Computed values

When Ta₁₆Ru₂C₉ (tantalum ruthenium carbide) (space group C2/m) (close pair) is calculated with DFT-PBEsol, the electronic density of states near the Fermi level (within about 0.4 eV) is 0.422 states/eV per atom and the E(pair) − E(isolated defects) is 0.252 eV.
We ran DFT-r2SCAN on Ga on the Al site (Ga_Al) in intermetallic MgLaPt₄Al₂ (space group R3̄m) (1 in 8) and found that its electronic density of states near the Fermi level (within about 0.4 eV) is 0.354 states/eV per atom.
When neutral interstitial H (Hᵢ) in GaSb (gallium antimonide) (32-atom cell) is calculated with DFT-PBEsol (remark: doubtful), the net magnetic moment of the simulation cell (spin only) is 0.168 μ_B and the maximum atom-resolved spin moment is 0.020 μ_B.
When a neutral vanadium antisite on the Ta site in intermetallic ZrTaV₄ (space group F4̄3m) (24-atom cell) is calculated with optB88-vdW, the electronic density of states near the Fermi level (within about 0.4 eV) is 1.623 states/eV per atom.